Simulation summary

HSE06 run on C [Fd-3m], Ti on C's site finished: distance from the Ti atom to its nearest neighbour, C (charge +1) = 1.80 Å, displacement of the Ti atom from the lattice site (charge +1) = 0.47 Å, distance from the Ti atom to its nearest neighbour, C (charge 0) = 1.78 Å, displacement of the Ti atom from the lattice site (charge 0) = 0.50 Å, distance from the Ti atom to its nearest neighbour, C (charge -1) = 1.82 Å, displacement of the Ti atom from the lattice site (charge -1) = 0.06 Å